Q: What does harmonic transition-state theory on r2SCAN+rVV10//rev-vdW-DF2 give for Ru(acac)2(CO)2* ⟶ Ru(CH3C(O)CHC(CH2)O)(acac)(CO)2* + H* over Ru(0001) at a precoverage of 7.5 O nm⁻² (1.59 nm² cell, acac: acetylacetonate) (remark: the same calculation in rev-vdW-DF2 missed its lab check on clean surfaces' barriers; may be too fast, as any rise to the separated fragments isn't counted)?
A: The log10 of the forward rate constant in s⁻¹ (200 °C) is 12.6, the log10 of the forward rate constant in s⁻¹ (300 °C) is 12.6 and the log10 of the forward rate constant in s⁻¹ (400 °C) is 12.7.

Q: What does harmonic transition-state theory on optB88-vdW//rev-vdW-DF2 give for Al(CH3)2Cl2_ads + Cu_ads → Al(CH3)Cl2_ads + Cu(CH3)_ads on the θ-CuAl2(101) surface terminated by both Al and Cu (remark: the same calculation in rev-vdW-DF2 missed its lab check on barriers; a lower path, on which other bonds change too, may exist)?
A: The log10 of the forward rate constant in s⁻¹ (200 °C, per site at unit coverages) is 1.1, the log10 of the forward rate constant in s⁻¹ (300 °C, per site at unit coverages) is 3.2, the log10 of the forward rate constant in s⁻¹ (400 °C, per site at unit coverages) is 4.7 and the log10 of the backward rate constant in s⁻¹ (300 °C, per site at unit coverages) is 3.5.

Q: What does harmonic transition-state theory on optB88-vdW//rev-vdW-DF2 give for the reaction Ti(CH3CH(CH3)O)3* → Ti(CH3CH(CH3)O)2* + CH3CH(CH3)O* on Si/Ti-terminated C54-TiSi2(131) (axes a < b < c) (remark: the same calculation in rev-vdW-DF2 missed its lab check on barriers; the barrier may be too low, as DFT didn't follow the whole path)?
A: The log10 of the forward rate constant in s⁻¹ (200 °C) is -1.8, the log10 of the forward rate constant in s⁻¹ (300 °C) is 0.7, the log10 of the forward rate constant in s⁻¹ (400 °C) is 2.5 and the log10 of the backward rate constant in s⁻¹ (300 °C, per site at unit coverages) is 2.8.

Task: estimate the harmonic transition-state theory on rev-vdW-DF2 result for the surface reaction Al(CH3)3(a) → Al(CH3)2(a) + CH3(a) on Al-terminated RuAl(100) with F preadsorbed at 13.0 atoms nm⁻² (slab cell with a surface area of 1.07 nm²) (remark: this method missed its lab check on clean surfaces' barriers; the surface itself rearranges; the layer rearranges into a higher form than its reference, and a lower one may exist; an earlier saddle may be higher).
Answer: log10 of the forward rate constant in s⁻¹ (200 °C) 9.7, log10 of the forward rate constant in s⁻¹ (300 °C) 10.2, log10 of the forward rate constant in s⁻¹ (400 °C) 10.4 and log10 of the backward rate constant in s⁻¹ (300 °C, per site at unit coverages) 3.5

Task: estimate the harmonic transition-state theory on RPBE//rev-vdW-DF2 result for the surface reaction CHOH* → COH* + H* over η2-CuAl(001) (Al/Cu termination, b < c < a setting).
Answer: log10 of the forward rate constant in s⁻¹ (200 °C) -0.7, log10 of the forward rate constant in s⁻¹ (300 °C) 1.8, log10 of the forward rate constant in s⁻¹ (400 °C) 3.6 and log10 of the backward rate constant in s⁻¹ (300 °C, per site at unit coverages) 9.9

Task: estimate the harmonic transition-state theory on RPBE//rev-vdW-DF2 result for Al(CH3)3Br(ads) → Al(CH3)3(ads) + Br(ads) on Al-terminated D023-ZrAl3(110) (remark: only an estimate, as no saddle converged).
Answer: log10 of the forward rate constant in s⁻¹ (200 °C) 11.0, log10 of the forward rate constant in s⁻¹ (300 °C) 11.2, log10 of the forward rate constant in s⁻¹ (400 °C) 11.3 and log10 of the backward rate constant in s⁻¹ (300 °C, per site at unit coverages) 9.6

Task: estimate the harmonic transition-state theory on r2SCAN+rVV10//rev-vdW-DF2 result for the adsorbed-state conversion of Hf(NH2)I3 into Hf(HI)(NH)I2 on (100)-oriented HfN with hafnium/nitrogen surface termination (remark: the same calculation in rev-vdW-DF2 missed its lab check on barriers).
Answer: log10 of the forward rate constant in s⁻¹ (200 °C) -15.3, log10 of the forward rate constant in s⁻¹ (300 °C) -10.1, log10 of the forward rate constant in s⁻¹ (400 °C) -6.4 and log10 of the backward rate constant in s⁻¹ (300 °C) 9.2

Task: estimate the harmonic transition-state theory on rev-vdW-DF2 result for the reaction SiCl* + H* → HCl* + Si* on Si-terminated tetragonal WSi2(112) precovered with 14.5 O per nm² (1.24 nm² cell) (remark: this method missed its lab check on clean surfaces' barriers; the surface itself rearranges; the layer rearranges into a higher form than its reference, and a lower one may exist; the layer rearranges into a lower form than its reference; the layer has a lower arrangement that the search missed; the barrier may be too high, as the path starts above the reactants' lowest state; may include a further rebuilding of the surface; may be too fast, as any rise to the separated fragments isn't counted).
Answer: log10 of the forward rate constant in s⁻¹ (200 °C, per site at unit coverages) -13.0, log10 of the forward rate constant in s⁻¹ (300 °C, per site at unit coverages) -8.5 and log10 of the forward rate constant in s⁻¹ (400 °C, per site at unit coverages) -5.3

Task: estimate the harmonic transition-state theory on optB88-vdW//rev-vdW-DF2 result for the reaction Rh(CH2CHCH2)3* → Rh(CH2CHCH2)2(CH2CHCH)* + H* on Rh(111) precovered with 5.1 H per nm² (1.57 nm² cell) (remark: the same calculation in rev-vdW-DF2 missed its lab check on clean surfaces' barriers; the barrier may be far too high, as the path may not begin at the reactant's lowest pose; the barrier may be too low, as DFT didn't follow the whole path; may be too fast, as any rise to the separated fragments isn't counted).
Answer: log10 of the forward rate constant in s⁻¹ (200 °C) 3.0, log10 of the forward rate constant in s⁻¹ (300 °C) 4.9 and log10 of the forward rate constant in s⁻¹ (400 °C) 6.2

Q: What does harmonic transition-state theory on r2SCAN+rVV10//rev-vdW-DF2 give for the reaction Ni(Me-amd)2* → Ni(CH3NC(CH3)NCH2)(Me-amd)* + H* on Ni/Si-terminated NiSi(111) precovered with 2.6 H per nm² (1.54 nm² cell, Me-amd: N,N'-dimethylacetamidinate) (remark: the same calculation in rev-vdW-DF2 missed its lab check on clean surfaces' barriers; may be too fast, as any rise to the separated fragments isn't counted)?
A: The log10 of the forward rate constant in s⁻¹ (200 °C) is 3.9, the log10 of the forward rate constant in s⁻¹ (300 °C) is 5.5, the log10 of the forward rate constant in s⁻¹ (400 °C) is 6.6 and the log10 of the reaction probability per collision from the gas (300 °C, if the layer doesn't block it) is 0.0.

Task: estimate the harmonic transition-state theory on r2SCAN+rVV10//rev-vdW-DF2 result for the surface reaction CH2C(CH)CH2_ads → CH2CCH_ads + CH2_ads on Ni2Al3(10-11), Al termination (remark: the same calculation in rev-vdW-DF2 missed its lab check on barriers).
Answer: log10 of the forward rate constant in s⁻¹ (200 °C) -4.4, log10 of the forward rate constant in s⁻¹ (300 °C) -1.4, log10 of the forward rate constant in s⁻¹ (400 °C) 0.8 and log10 of the backward rate constant in s⁻¹ (300 °C, per site at unit coverages) -3.3

Task: estimate the harmonic transition-state theory on optB88-vdW//rev-vdW-DF2 result for AlCl3* decomposition to AlCl2* + Cl* over Al/Ni-terminated NiAl(110) with 22.4 atoms/nm² of predeposited nickel (slab cell with a surface area of 0.94 nm²) (remark: the same calculation in rev-vdW-DF2 missed its lab check on clean surfaces' barriers; the surface itself rearranges; the program warned about an electronic state; the layer rearranges into a higher form than its reference, and a lower one may exist; may be too fast, as any rise to the separated fragments isn't counted).
Answer: log10 of the forward rate constant in s⁻¹ (200 °C) 9.3, log10 of the forward rate constant in s⁻¹ (300 °C) 9.9 and log10 of the forward rate constant in s⁻¹ (400 °C) 10.3

Task: estimate the harmonic transition-state theory on RPBE//rev-vdW-DF2 result for H–N bond cleavage in adsorbed NH on Pt(111), leaving H* and N*.
Answer: log10 of the forward rate constant in s⁻¹ (200 °C) 1.0, log10 of the forward rate constant in s⁻¹ (300 °C) 3.2, log10 of the forward rate constant in s⁻¹ (400 °C) 4.7 and log10 of the backward rate constant in s⁻¹ (300 °C, per site at unit coverages) 4.8

Q: What does harmonic transition-state theory on RPBE//rev-vdW-DF2 give for the reaction SiHF2* → SiHF* + F* on Si-terminated HfSi(210) (axes b < c < a)?
A: The log10 of the forward rate constant in s⁻¹ (200 °C) is 9.7, the log10 of the forward rate constant in s⁻¹ (300 °C) is 10.2, the log10 of the forward rate constant in s⁻¹ (400 °C) is 10.6 and the log10 of the backward rate constant in s⁻¹ (300 °C, per site at unit coverages) is 7.8.

Q: What does harmonic transition-state theory on rev-vdW-DF2 give for BH2OC(CH3)(CHC(CH3)(O))* → BHOC(CH3)(CHC(CH3)(O))* + H* on Ni(111) (remark: this method missed its lab check on barriers; a lower, chelated state may have been missed)?
A: The log10 of the forward rate constant in s⁻¹ (200 °C) is 13.0, the log10 of the forward rate constant in s⁻¹ (300 °C) is 13.1 and the log10 of the forward rate constant in s⁻¹ (400 °C) is 13.1.

Q: What does harmonic transition-state theory on RPBE//rev-vdW-DF2 give for Mo(CH2CHCHCH2)3(a) → Mo(CH2CHCHCH2)2(a) + CH2CHCHCH2(a) on hydrogen-precovered molybdenum (110) at 11.4 H nm⁻² (slab cell with a surface area of 1.75 nm²) (remark: the barrier may be far too high, as the path may not begin at the reactant's lowest pose; may be too fast, as any rise to the separated fragments isn't counted; the reactant is unbound in this method, so this means little)?
A: The log10 of the forward rate constant in s⁻¹ (200 °C) is -1.9, the log10 of the forward rate constant in s⁻¹ (300 °C) is 0.9 and the log10 of the forward rate constant in s⁻¹ (400 °C) is 2.9.

Task: estimate the harmonic transition-state theory on optB88-vdW//rev-vdW-DF2 result for the reaction Ir(Me-amd)(CO)2* → Ir(CH3NC(CH3)NCH2)(CO)2* + H* on Ir(111) precovered with 6.2 CH3 per nm² (1.61 nm² cell, Me-amd: N,N'-dimethylacetamidinate) (remark: the same calculation in rev-vdW-DF2 missed its lab check on clean surfaces' barriers; may be too fast, as any rise to the separated fragments isn't counted).
Answer: log10 of the forward rate constant in s⁻¹ (200 °C) 3.9, log10 of the forward rate constant in s⁻¹ (300 °C) 5.5, log10 of the forward rate constant in s⁻¹ (400 °C) 6.6 and log10 of the reaction probability per collision from the gas (300 °C, if the layer doesn't block it) -0.5

Task: estimate the harmonic transition-state theory on r2SCAN+rVV10//rev-vdW-DF2 result for CoI* → Co* + I* on CoSi2(110) (Co/Si termination) (remark: the same calculation in rev-vdW-DF2 missed its lab check on barriers).
Answer: log10 of the forward rate constant in s⁻¹ (200 °C) 8.3, log10 of the forward rate constant in s⁻¹ (300 °C) 8.9, log10 of the forward rate constant in s⁻¹ (400 °C) 9.4 and log10 of the backward rate constant in s⁻¹ (300 °C, per site at unit coverages) 6.7

Task: estimate the harmonic transition-state theory on r2SCAN+rVV10//rev-vdW-DF2 result for the reaction HI* → H* + I* on Al-terminated γ-TiAl(110) precovered with 7.3 I per nm² (1.37 nm² cell) (remark: the same calculation in rev-vdW-DF2 missed its lab check on clean surfaces' barriers; the surface itself rearranges; the layer rearranges into a lower form than its reference; the layer has a lower arrangement that the search missed; counts from the reactant's rearranged layer; the search may have missed a lower arrangement of the layer; may include a further rebuilding of the surface; the slab's lower magnetic state isn't used).
Answer: log10 of the forward rate constant in s⁻¹ (200 °C) 7.7, log10 of the forward rate constant in s⁻¹ (300 °C) 8.5 and log10 of the forward rate constant in s⁻¹ (400 °C) 9.1

Task: estimate the harmonic transition-state theory on r2SCAN+rVV10//rev-vdW-DF2 result for the reaction SiH3Cl* → SiH3* + Cl* on Si-terminated Mo3Si(110) precovered with 8.9 Si per nm² (1.35 nm² cell) (remark: the same calculation in rev-vdW-DF2 missed its lab check on clean surfaces' barriers).
Answer: log10 of the forward rate constant in s⁻¹ (200 °C) 6.8, log10 of the forward rate constant in s⁻¹ (300 °C) 7.6, log10 of the forward rate constant in s⁻¹ (400 °C) 8.1, log10 of the backward rate constant in s⁻¹ (300 °C, per site at unit coverages) -1.4 and log10 of the reaction probability per collision from the gas (300 °C) -4.2

Task: estimate the harmonic transition-state theory on rev-vdW-DF2 result for Si3H8* → SiH3SiHSiH3* + H* on Cl-precovered, Si-terminated NiSi2(111) (8.7 Cl/nm²) (slab cell with a surface area of 1.15 nm²) (remark: this method missed its lab check on clean surfaces' barriers; the surface itself rearranges).
Answer: log10 of the forward rate constant in s⁻¹ (200 °C) -6.5, log10 of the forward rate constant in s⁻¹ (300 °C) -3.4, log10 of the forward rate constant in s⁻¹ (400 °C) -1.1, log10 of the backward rate constant in s⁻¹ (300 °C, per site at unit coverages) 6.1 and log10 of the reaction probability per collision from the gas (300 °C, if the layer doesn't block it) -16.7

Task: estimate the harmonic transition-state theory on rev-vdW-DF2 result for AlH(CH3)2* → Al(CH3)2* + H* on Cl-precovered, Al-terminated Al3Ti(110) (10.0 Cl/nm²) (slab cell with a surface area of 1.4 nm²) (remark: this method missed its lab check on clean surfaces' barriers; the surface itself rearranges; an adsorbed state may be short-lived; the layer has a lower arrangement that the search missed; the barrier may be far too high, as the path may not begin at the reactant's lowest pose; the saddle has no imaginary mode on a rigid slab; may include a further rebuilding of the surface).
Answer: log10 of the forward rate constant in s⁻¹ (200 °C) 7.8, log10 of the forward rate constant in s⁻¹ (300 °C) 8.5 and log10 of the forward rate constant in s⁻¹ (400 °C) 9.1

Task: estimate the harmonic transition-state theory on r2SCAN+rVV10//rev-vdW-DF2 result for the reaction Si2H6* → 2 SiH3* on Si-terminated IrSi(011) (axes b < a < c) precovered with 5.1 F per nm² (slab cell with a surface area of 1.57 nm²) (remark: the same calculation in rev-vdW-DF2 missed its lab check on clean surfaces' barriers; an adsorbed state may be short-lived; it may split as it lands; only an estimate, as no saddle converged; further bonds break past the saddle).
Answer: log10 of the forward rate constant in s⁻¹ (200 °C) 6.0, log10 of the forward rate constant in s⁻¹ (300 °C) 7.2 and log10 of the forward rate constant in s⁻¹ (400 °C) 8.0